| Compound | Case | Theory | Remark | Stable defect charge at EF − EV = 0, with EV that of Al0.25Ga0.75N [e] | Lowest-energy charge state with the Fermi level at the Al0.25Ga0.75N CBM [e] |
|---|---|---|---|---|---|
| interstitial H near the interface of Si3N4 on the polar faces of Al0.25Ga0.75N | 5.4 Å into the amorphous Si3N4 from interface 2, the N face, (000-1), of Al0.25Ga0.75N against Si3N4, bonded to 1 N at charge +1, bonded to 1 Si at charge -1 | HISS | one site in one model; shallow levels aren't counted | 1 | -1 |
| V_O defect in the interface region of Al2O3 on Al0.25Ga0.75N(0001) | depth 1.1 Å in a-Al2O3 from interface 2 with the N face (000-1) of Al0.25Ga0.75N, site with 3 Al neighbours | TASK | one site in one model; shallow levels aren't counted; a nearby site is lower; a lower state of another sort isn't counted; the defect moves or rebonds away from this site; a lower structure may be missing | 2 | -1 |